Simulation summary

DFT-PBEsol predicts that Be3Zn3SeTe5 in P3m1, No. 156 has a lowest optical phonon at the zone centre (negative if imaginary) of 30.19 cm⁻¹.
PET-MAD-S 1.6 (machine-learned potential) predicts that Na5CuSbAs in R3m, No. 160 has a shear modulus (Hill average) of 9.71 GPa, a Young's modulus (Hill average) of 25.76 GPa, an elastic constant C11 of 45.36 GPa, an elastic constant C12 of 21.92 GPa, an elastic constant C13 of 5.96 GPa and an elastic constant C33 of 63.50 GPa.
DFT-PBEsol gives wurtzite-stannite Cu2CdSiSe4 (+1% [100] uniaxial strain) an energy relative to the unstrained cell of 0.472 meV/atom and a uniaxial stress, positive in tension of 0.695 GPa.
SCAN+rVV10 gives Nb3VSn2 in Amm2, No. 38 (in the HfNb3Sn2 lattice) a density of states within about 0.2 eV of the Fermi level of 0.486 states/eV per atom.
BEEF-vdW predicts that ordered Mg0.5Zn0.5S in I-42d, No. 122 has an energy of formation of -1.20 eV/atom.
DFT-PBEsol gives LiRuBr4 in I-4 (remark: doubtful: a missing or small moment may come from starting with too little spin, or none; without LO-TO splitting) a top optical phonon of 305 cm-1.
DFT (LDA) predicts that MgLaRhGe2 in I-4m2, No. 119 has a density of states within about 0.2 eV of the Fermi level of 0.427 states/eV per atom.
mBEEF gives Cs2Sr2PBi in P4mm, No. 99 ((100) biaxial strain, ε_∥ = +3%, ε_⊥ = 0) an energy relative to the unstrained cell of 8.948 meV/atom and a mean in-plane stress, positive in tension of 1.060 GPa.